Task: estimate the PBE0@PBE result for GaB2N2As [Cm].
Answer: computed band gap 1.65 eV

Q: What does HSE06@PBE give for zinc-blende gallium nitride ([111] axis strained uniaxially by +2.25%)?
A: The computed band gap is 2.56 eV.
In the lab, unstrained GaN (zincblende, F-43m) shows a band gap of 3.3 eV (0 K, direct).

Task: estimate the DFT-HSE06 result for ordered KTa₀.₅Nb₀.₅O₃ [#123].
Answer: computed band gap 2.81 eV
In the lab, KTa0.5Nb0.5O3 (alloy) shows a band gap of 3.6 eV.

Q: What does DFT (LDA) give for ScRe6Sn6 [P6/mmm] (on the lattice of ScMn6Sn6)?
A: The computed band gap is 0.00 eV.